First-principles data

We ran DFT-r2SCAN on an O atom (bonded to 1 In, 1 Ga and 2 Zn at 1.91 to 2.24 Å) in low-density a-InGaZnO4 (ρ = 5.53 g/cm³) (no defects, quench #2) (remark: such values missed their lab check; a learned potential made the glass) and found that its quadrupole coupling C_Q of ¹⁷O is -1.94 MHz and its field-gradient asymmetry η is 0.55.